Calculated properties

compound	system	theory	remark	effective charge of a metal atom over its polar displacement [e]
an SnS-type monolayer of Pb2SSe (Pb and S above, Pb and Se below)	relaxed from a polar start	r2SCAN+rVV10	not checked against measurements	4.4